DFT results

compound & system & theory & remark & distance from Ni to P (the 2 nearest P) [Å] & stretching force constant between Ni and P (the 2 nearest P) [eV/Å²] & distance from Ni to P (the 3rd to 4th nearest P) [Å] & stretching force constant between Ni and P (the 3rd to 4th nearest P) [eV/Å²] \\
\hline
cubic boron monophosphide & Ni$_\text{B}$, q = +1 & DFT-r2SCAN & rough, as its electronic state depends on the k-points & 2.08 & 13.6 & 2.14 & 9.2 \\